First-principles data

We ran r2SCAN+U on Br5 K1 Li1 Pu1 (C2/c) and found that its μ0M is 0.20 T.

When Ag1 As1 Li2 O4 (I-42m) is calculated with r2SCAN, the in-plane (ab) hole effective mass is 1.5 m₀ and the hole effective mass along [001] is 7.6 m₀.

We ran r2SCAN+rVV10 on C14H20O3 (P-1) and found that its E_hull is 174 meV/atom, its cohesive energy (E_coh) is 4.62 eV atom⁻¹ and its density is 1.31 g cm⁻³.

When B2 Bi1 F10 H1 (P21/m) is calculated with r2SCAN+rVV10, the E_form is -2.77 eV atom⁻¹.